Computed values

TASK gives Si3N4/GaN(1-100) interface with a nearby nitrogen vacancy (a-Si3N4 side, 5.2 Å from interface 2, site with 3 Si nearest neighbors) (remark: one site in one model; shallow levels aren't counted; its rebonding leaves an atom further out short of a bond) a q(E_F = E_VBM), GaN of 3 e and a most stable defect charge when the Fermi energy is at the bottom of the GaN conduction band of 1 e.
r²SCAN predicts that a Ga vacancy near the interface of SiO2 on the polar faces of GaN (depth 1.2 Å in GaN, interface 2 = N-polar (000-1) GaN meeting SiO2, 4 N nearest neighbours) (remark: one site in one model; shallow levels aren't counted; the defect moves or rebonds away from this site; includes a wider rearrangement of the stack) has a q(E_F = E_VBM), GaN of 3 e and a most stable defect charge when the Fermi energy is at the bottom of the GaN conduction band of -3 e.
r²SCAN gives an O vacancy with added H near the interface of Al2O3 on GaN(0001) (1.1 Å into the amorphous Al2O3 from interface 2, the N face, (000-1), of GaN against Al2O3) (remark: one site in one model; shallow levels aren't counted; the passivant doesn't stay bonded at the defect; the defect moves or rebonds away from this site; includes a wider rearrangement of the stack; its depth differs with its charge) a q(E_F = E_VBM), GaN of 3 e and a most stable defect charge when the Fermi energy is at the bottom of the GaN conduction band of 1 e.